{"formula": "InP", "case": "P interstitial, charge +2, spin 1/2, about C3v symmetry, nucleus: In with 4 P at 2.53 to 2.75 Å, 5.04 Å from the atom with the most spin, mean of 3 alike", "xc": "DD-PBE0 on HSE06 geometries", "remark": "this charge is never the stable one; the isotropic part lacks core polarization", "¹¹⁵In isotropic hyperfine constant [MHz]": 9.39, "axial component of the ¹¹⁵In hyperfine tensor, (A∥ − a_iso)/2 [MHz]": 2.25}
{"formula": "adsorbed AlH(CH₃)Cl on Al/Ir-terminated IrAl(110)", "xc": "r²SCAN+rVV10//rev-vdW-DF2", "remark": "the same calculation in rev-vdW-DF2 missed its lab check; a bond is so stretched that an adsorbate may be little more than its pieces", "energy of adsorption (negative = exothermic) [eV]": -3.44, "formation energy (reference phases: Al(s), CH₄(g), HCl(g), H₂(g)) [eV]": -3.39}
{"formula": "gas-phase dissociation Ir(EtCp)(cod)⁻ → Ir(cod) + EtCp⁻", "case": "cod: 1,5-cyclooctadiene", "xc": "ωB97M-V//ωB97X-D3(BJ)", "remark": "not checked against measurements; the ion is at best metastable", "dissociation energy D_0 [eV]": 2.66}
{"formula": "amorphous Ga-Zn oxide (Ga:Zn = 1:5)", "case": "O atom (bonded to 1 Ga and 2 Zn at 1.81 to 2.01 Å), defect-free, quenched sample 2", "xc": "r²SCAN with semicore states", "remark": "such values missed their lab check; a learned potential made the glass", "C_Q(¹⁷O) [MHz]": 4.54}
{"formula": "non-crystalline SiO₂ with 1 mol of OH per 6 mol of Si (simulation cell Si₃₆O₇₅H₆)", "case": "one CO2 molecule, at the bottleneck of one simulation cell, in a ring of 10 Si and 10 O, centered 1.91 Å from the nearest atom of the unperturbed glass, shortest contact O–H 2.18 Å", "xc": "r²SCAN+rVV10", "remark": "not checked against measurements; the glass is a bond-switching model", "E_a for permeation (highest transition state on the easiest route through the glass vs. the free gas) [eV]": 0.88, "overall diffusion barrier along the optimal minimum-energy path (MEP) through the glass, referenced to the lowest-energy site [eV]": 1.28, "zero-point contribution to the permeation barrier [eV]": 0.05}
{"formula": "TiO₂ in the rutile structure with In on 1 of the Ti sites and Cl on 1 of the O sites in 8 formula units", "case": "minimum-energy configuration among those examined, no residual stress, sp. gr. Cm, rutile parent-cell axes (a ≤ b)", "xc": "DFT-LDA", "remark": "not checked against measurements", "unit-cell dimension a [Å]": 4.678, "b-axis lattice constant [Å]": 4.684, "cell parameter along the c axis [Å]": 2.999, "cell volume per formula unit [Å3]": 32.80, "max. cell-angle deviation from 90° [°]": 3.6}
{"formula": "4H-SiC", "case": "Cl substituting for C adjacent to a Si monovacancy, 4H polytype, charge +1, spin 1, on the hexagonal site of Si and the quasi-cubic site of C, about Cs symmetry, nucleus: Si with 4 C at 1.83 to 1.91 Å, 1.83 Å from the atom with the most spin, mean of 4 alike", "xc": "HSE", "remark": "the isotropic part lacks core polarization", "smallest-magnitude principal value of the ²⁹Si hyperfine tensor [MHz]": 10.8, "²⁹Si principal hyperfine coupling constant (intermediate in magnitude) [MHz]": 11.9, "²⁹Si principal hyperfine coupling constant of largest magnitude [MHz]": 12.7}
{"formula": "Mo", "sg": "Im-3m", "case": "free-standing (110) slab, 1.12 nm thick,, 5 atomic planes, ordered array of 7.1 H adatoms per nm² on the upper surface", "xc": "RPBE on rescaled r²SCAN geometries", "remark": "not checked against measurements", "E_ads per H atom (vs. ½ H₂, negative = exothermic, ZPE excluded) [eV]": -0.60}
{"formula": "amorphous In-Ga-Zn oxide (In:Ga:Zn = 1:4:1)", "case": "Ga atom (bonded to 5 O at 1.87 to 2.04 Å) (the higher in coupling of 2 such), defect-free, quenched sample 1", "xc": "r²SCAN with semicore states", "remark": "such values missed their lab check; a learned potential made the glass", "gallium-71 quadrupolar coupling C_Q [MHz]": 21.9}
{"formula": "gas-phase reaction InCpMe2 → InCpMe + Me", "xc": "PBE0-D3(BJ)", "R(In-C_LG) in the reactant, LG = leaving group [Å]": 2.157, "total Mayer-Wiberg bond order to the leaving ligand": 0.85, "relaxed force constant of the bond that breaks [N/m]": 187, "net Bader charge on the leaving group in the reactant [e]": -0.38, "unrelaxed electronic dissociation energy [kJ mol⁻¹]": 294}
{"formula": "the gas-phase reaction MoO2Br2 + SiF(OSiH3)3 → MoO2BrF + SiBr(OSiH3)3", "case": "second reactant: a molecular model of a fluoride; surface modeled: silica", "xc": "ωB97X-D3(BJ)", "internuclear separation of the reacting Mo–Br bond in the first reactant [Å]": 2.38, "MBO of the reacting Mo–Br bond in reactant 1": 1.03, "atomic charge of Mo in the first reactant from Hirshfeld population analysis [e]": 0.83, "second reactant's reacting Si–F bond length [Å]": 1.58, "Mayer bond order of the reacting Si-F bond in the second reactant": 1.22, "Hirshfeld partial charge on Si at the reaction site of the second reactant [e]": 0.63}
{"formula": "intermediate in the aqueous cleavage of the Si-Ge bond of SiH2(GeH3)-GeH3 (a cluster model of SiGe) by water (helped by NH3)", "case": "3 further explicit waters, etchant at 1 mol/L, direct path with no adduct; at this point: with the bond broken and a new group on the center", "xc": "B3LYP-D4/C-PCM", "Si(central)–Ge(leaving) bond length [Å]": 4.166, "d(Si–O) of the new bond [Å]": 1.668, "angle between the newly formed bond and the leaving-group bond [°]": 48}